Computed values

Task: estimate the DFT-PBEsol result for MoO10Pb4W (Cm, monoclinic) (remark: doubtful: it includes the strain energy of another functional's geometry).
Answer: energy of mixing from Pb2MoO5 and Pb2WO5 in the C2/m structure 0.083 meV/atom